Task: estimate the DFT (r2SCAN) result for an O atom (bonded to 1 In and 2 Ga; 3.54 Å from the defect) at an O vacancy (charge +2; the missing O was bonded to 2 Ga and 1 Zn; nearest metals Ga at 1.8 Å, Ga at 2.0 Å, Zn at 2.3 Å, Zn at 3.0 Å and Zn at 3.7 Å) in amorphous InGaZnO4 of low density (5.24 g/cm³) (remark: not checked against measurements; a learned potential made the glass; includes a lasting rearrangement of the glass; without the cell's charged background, about 0.2 eV higher per unit of positive charge; with the core hole its sign may differ).
Answer: initial-state O 1s core-level binding energy shift relative to the O average in the defect-free film 0.33 eV and O 1s binding energy shift without final-state effects, relative to the same atom in the absence of the defect -0.15 eV

Q: What does HISS give for an N dangling bond (backed by three Ga) near the interface of SiO2 on the polar faces of GaN (0.9 Å into the GaN from interface 2, the N face, (000-1), of GaN against SiO2, total charge +1, reaction: N-H + H on an anion → bare N + H2) (remark: one path at one site in one model; more than one step, with one saddle converged; the reactants have a lower arrangement; a lower spin state wasn't relaxed; not checked against measurements)?
A: The forward activation energy is 5.91 eV.

Task: estimate the transition-state theory on r²SCAN+rVV10 result for (dimethylamino)trimethylsilane adsorbed on GaN(0001), with OH on three in four of the top Ga atoms and H2O on the rest (1.05 nm² cell, gas at 10 Pa) (remark: not checked against measurements; the polar slab has an unscreened field; the slab has a lower form).
Answer: lg θeq for molecular adsorption at 250 °C, with no reactions considered -8.1

Q: What does RPBE//r²SCAN+rVV10 give for the reaction Cl* + H* → HCl(g) (recombinative desorption) at the two atoms of one dimer (Si-Cl and Si-H) on Si0.5Ge0.5(001)-2×1 with co-adsorbed H on surrounding sites (surface supercell of 2.46 nm²) (remark: not checked against measurements; one random arrangement of the alloy)?
A: The overall reaction energy, products separated is 2.42 eV.

Task: estimate the HSE06-D3//r²SCAN+rVV10 result for SiF4 adsorbed on amorphous Si3N4 (NH2: 4.3 nm⁻², NH: 4.3 nm⁻²) (coverage 0.86 per nm², reacted: split into SiF3 (on N) and F (on Si), 1 Si-F bond opened) (remark: not checked against measurements; one small patch, and a learned potential made the glass; the surface is metastable, as it has a lower form; other products may be lower).
Answer: ΔE_ads, reactive, from the gas phase (exothermic < 0) -1.21 eV

Task: estimate the RPBE//rev-vdW-DF2 result for the reaction RhCl(CO)2* → Rh(CO)2* + Cl* on Al/Rh-terminated RhAl(110) (remark: this method puts whole depositions too far uphill).
Answer: ΔE_rxn (species adsorbed separately) -0.74 eV

Q: What does scalar-relativistic PBE0 give for the vanadium–manganese neutral-atom pair in isolation (lowest-lying state found, measured from the free-atom dissociation limit) (remark: not checked against measurements)?
A: The E_int at R = 1.1 Å is 25.45 eV, the E_int at R = 1.2 Å is 12.83 eV, the E_int at R = 1.3 Å is 6.031 eV, the E_int at R = 1.4 Å is 2.737 eV, the E_int at R = 1.5 Å is 1.127 eV and the E_int at R = 1.6 Å is 0.319 eV.

Task: estimate the HISS result for a threefold-coordinated Si atom (C_3≡Si•) near the interface of SiO2 on polar 4H-SiC faces (0.8 Å into the 4H-SiC from interface 1, the Si face, (0001), of 4H-SiC against SiO2, total charge 0, reaction: Si• + HCl → Si-Cl + H) (remark: one path at one site in one model; the released atom ends up bonded, not free; an end point may not be fully relaxed; not checked against measurements).
Answer: activation energy of the reverse reaction 2.75 eV

Q: What does LAK on r²SCAN geometries give for an O atom (bonded to 3 In; to 4 In without the defect; 3.70 Å from the defect) at an O vacancy (charge 0; the missing O was bonded to 1 In and 2 Ga; nearest metals In at 1.7 Å, Ga at 1.8 Å, Ga at 2.5 Å, Ga at 3.3 Å and In at 3.4 Å) in amorphous indium gallium oxide with an atomic In:Ga ratio of 2:1 (remark: such values missed their lab check; a learned potential made the glass; includes a lasting rearrangement of the glass)?
A: The C_Q (e²qQ/h) of ¹⁷O is 4.30 MHz.

Q: What does PBEsol ΔSCF on r²SCAN+rVV10 geometries give for an I atom (in HfI3; bonded to Hf; one of 3 alike) of reacted HfI4 (split into HfI3 (on F) and I (on Hf)) on fluorinated (-111) face of monoclinic-phase HfO2 carrying 18.3 fluorine atoms per square nanometer (at a coverage of 0.76/nm²) (remark: its lab check passed, but had no case like this; the surface is metastable, as it has a lower form; other products may be lower)?
A: The BE(I 3d5/2) relative to E_vac of the surface prior to adsorption (single-line experimental calibration) is 625.13 eV.

Task: estimate the harmonic transition-state theory on rev-vdW-DF2 result for MoNI3_ads + H_ads → MoNI2_ads + HI_ads on Mo2N(001) (β phase, Mo/N-terminated) (remark: this method missed its lab check on barriers; the program warned about an electronic state; the barrier may be far too high, as the path may not begin at the reactant's lowest pose; no saddle, and the path may rise further).
Answer: log10 of the forward reaction rate per site in s⁻¹ at unit coverages and 200 °C -21.3, log10 of the forward reaction rate per site in s⁻¹ at unit coverages and 300 °C -15.5, log10 of the forward reaction rate per site in s⁻¹ at unit coverages and 400 °C -11.5 and log₁₀(k_−1/s⁻¹), reverse step, per site with θ = 1 for each reacting adsorbate, T = 300 °C 0.6

Task: estimate the scalar-relativistic PBE0 result for the strontium–mercury neutral-atom pair in isolation (lowest unrestricted SCF solution located) (remark: unlike r2SCAN's).
Answer: net number of unpaired spins at a separation of 2.4 Å 0.00

Task: estimate the optB88-vdW//r²SCAN+rVV10 result for the reaction O-[C3H9Si]* + Hf(NMe2)4 → O-Hf(NMe2)3* + [C3H9Si]NMe2 (Hf(NMe2)4 = tetrakis(dimethylamido)hafnium) at a full inhibitor layer of (dimethylamino)trimethylsilane (bound by SiMe3(NMe2) + H* → SiC3H9* + C2H7N; 3.0 per nm²), less one molecule per cell, on hydroxylated m-ZrO2(-111) with 4.5 bridging OH/nm² (supercell area of 1.33 nm²) (remark: not checked against measurements; the separated products may be too high).
Answer: ΔEr for non-interacting reactants going to non-interacting products -0.56 eV

Q: What does r²SCAN + T-matrix and Boltzmann transport give for a substitutional Co impurity at the Al site (CoAl) in AlAs (q = -1, S = 3/2, without phonon–carrier scattering, n_def = 1×10²⁰ cm⁻³) (remark: this method missed its lab check on dopants that give free carriers; the defect's scattering is probably a little low; leaves out scattering by the defect's spin or reorientation)?
A: The κL reduction at 300 K is 40 % and the additional thermal resistivity at 300 K is 6.6 m K/kW.

Task: estimate the r²SCAN+rVV10 result for AlMe3 adsorbed on a free monolayer of WSe2 (associative (non-dissociative) adsorption at 0.66 nm⁻²) (remark: not checked against measurements).
Answer: Ead with ½ E(Al2Me6) as the gas-phase reference 0.02 eV

Q: What does DFT (r2SCAN) give for a Zn atom (bonded to 4 O; 2.62 Å from the defect) (the lower in shift of 2 such) at interstitial H (charge +1; as a hydroxyl; nearest metals Zn at 2.5 Å, Zn at 2.6 Å, Zn at 2.6 Å, Zn at 2.7 Å and Zn at 2.7 Å) in amorphous indium zinc oxide with an atomic In:Zn ratio of 1:1 (remark: not checked against measurements; a learned potential made the glass; the structure isn't a minimum in HSE06; includes a lasting rearrangement of the glass; without the cell's charged background, about 0.2 eV higher per unit of positive charge; with the core hole its sign may differ)?
A: The initial-state Zn 1s core-level binding energy shift relative to the Zn average in the defect-free film is -0.24 eV and the Zn 1s binding energy shift without final-state effects, relative to the same atom in the absence of the defect is -0.09 eV.